{"compound": "regular Si-Si bond near the interface of SiO2 on Si(001) after nitridation of the SiO2, with 2 Cl atoms added", "system": "distance from interface 1 into the Si: 1.2 Å", "method": "HSE", "remark": "one site in one model; one charge is only metastable; includes a wider rearrangement of the stack; the defect moves or rebonds away from this site; this method missed its lab check", "thermodynamic transition level ε(+2/0) relative to the Si valence band maximum [eV]": -0.07}